Compound  Space group  Case  Functional  Result
Ba2HfTiO6  P4mm, No. 99  -  HSE06 hybrid DFT  computed least direct gap 4.09 eV
K2MoS4  Pnma, No. 62  -  r²SCAN+rVV10  energy of formation -1.11 eV/atom
Mg4TeSe3  R3m  -  r²SCAN+rVV10  volume 27.8 Å³/atom
L10 FeNi  P4/mmm, No. 123  -  r2SCAN meta-GGA  computed band gap 0.00 eV
Ca3LaSb3  P213  -  r²SCAN+rVV10  volume 30.9 Å³/atom
ScBO3  Cmcm  -  r2SCAN meta-GGA  net moment 0.00 μB/atom
NiRh2Se4  C2/m, No. 12  -  r2SCAN meta-GGA  largest atomic moment 1.07 μB; magnetisation 0.00 T; size of the spin polarisation at Fermi level 0.00 %; lead of parallel spins over the best other order -51 meV per magnetic atom
C18H10O3NSF5(001)  P2_1, No. 4  -  r²SCAN+rVV10  ionization energy 5.58 eV
HgCdSeS  Cc, No. 9  -  r2SCAN meta-GGA  shear modulus 15 GPa; Young's modulus 42 GPa
Fe5Ga3  Cmmm, No. 65  -  r2SCAN meta-GGA  bulk modulus 145 GPa
ZrNi2Al5  I4/mmm, No. 139  -  r2SCAN meta-GGA  net moment 0.00 μB/atom
BaFe2(P2O7)2  P-1  -  r²SCAN+U  bulk modulus 57 GPa
KSi2O4(OH)  C2/m, No. 12  -  r2SCAN meta-GGA  energy of formation -2.58 eV/atom
Ga2GeSe  I-42d, No. 122  gap: HSE06, wavelength: 589, thickness: 500  an independent-particle absorption spectrum (r²SCAN+rVV10, shifted to HSE06's gap)  computed height of the onset of absorption above the band gap 0.05 eV; refractive index at 589 nm 4.14; birefringence at 589 nm 0.323
CaNi3  R-3m, No. 166  -  r2SCAN meta-GGA  volume 14.2 Å³/atom
MnCu4Sn  F-43m, No. 216  -  r2SCAN meta-GGA  bulk modulus 126 GPa
La2MoO6  I-42m, No. 121  -  G0W0 with the Bethe-Salpeter equation (from r²SCAN)  energy of the lowest direct exciton by G0W0 and the Bethe-Salpeter equation 4.66 eV; computed binding energy of the exciton that the optical gap counts 1.39 eV
Lu5Ni2Bi  I4/mcm, No. 140  -  r2SCAN meta-GGA  volume 23.2 Å³/atom
K3AlF6  Fm-3m, No. 225  -  AFQMC on cohesion (against r²SCAN)  correction by AFQMC to the cohesive energy 0.02 eV per atom
CsSe4  P2_1/c, No. 14  -  diffusion Monte Carlo on cohesion (with LDA's fixed nodes, against r²SCAN+rVV10)  correction by diffusion Monte Carlo to the cohesive energy -0.23 eV per atom
ikunolite (Bi4S3)  -  (0001) slab  r²SCAN+D4  surface energy 0.16 J/m2
Bi2SeS2(0001)  R-3m, No. 166  -  r²SCAN+rVV10  surface energy 0.14 J/m2
FePd5(100)  Cmmm, No. 65  -  r2SCAN meta-GGA  work function 4.81 eV
CuNbF6  R-3, No. 148  -  r²SCAN+rVV10  computed band gap 0.91 eV